First-principles data

## BaIr2O6 (space group P-31m)
MS-B86bl results
ΔE_f: -1.12 eV/atom

## CdY3C (space group Pm-3m)
HSE06 results
remark: doubtful: it includes the strain energy of another functional's geometry
ΔE_f: -0.44 eV/atom

## orthorhombic ScPb2TaO6 (space group Amm2)
r²SCAN results
ΔE_f: -2.61 eV/atom

## orthorhombic ordered GeS1.5Te0.5 (space group Pmn2_1)
rVV10 results
ΔE_f: -0.18 eV/atom

## tetragonal KLiTe (space group P4/nmm)
PET-OMAD-S (machine-learned potential) results
ΔE_f: -1.08 eV/atom

## monoclinic Zr2SnS6 (space group C2/m)
vdW-DF3-opt1 results
ΔE_f: -1.29 eV/atom

## rhombohedral ordered In1.5Ga0.5O3 (space group R3)
GGA-PBEsol results
ΔE_f: -1.68 eV/atom

## Ba3NbSn2O9 (space group P-3m1)
HSE06 results
ΔE_f: -2.42 eV/atom

## rhombohedral BaIrCl6 (space group R-3m)
r²SCAN results
ΔE_f: -1.47 eV/atom

## NaAuS3 (space group C2/c)
PET-OMat-S (machine-learned potential) results
ΔE_f: -0.37 eV/atom

## trigonal NaLi2InP2 (space group P-3m1)
r²SCAN results
ΔE_f: -0.48 eV/atom

## rhombohedral ordered Pd3Te1.5Se0.5 (space group R3)
TM results
ΔE_f: -0.33 eV/atom